Within RPBE//rev-vdW-DF2, H2(ads) → 2 H(ads) on acac-covered Ru(10-15) (2.4 ligands nm⁻²) (1.69 nm² cell, acac: acetylacetonate) (remark: it may split as it lands; the top lies below the separated reactants or products) is found to have an activation barrier relative to the adsorbed reactant of -0.10 eV.

Within rev-vdW-DF2, HCOOH* → COOH* + H* on Ir(211) precovered with 1.6 hfac nm⁻² (1.82 nm² cell, hfac: hexafluoroacetylacetonate) (remark: this method missed its lab check on clean surfaces' barriers; the barrier may be too high, as the path starts above the reactants' lowest state; the path may rise further; only an estimate, as no saddle converged) is found to have an activation barrier relative to the adsorbed reactant of 0.56 eV and an Ea of the reverse step, with the products adsorbed apart as the reference of 1.35 eV.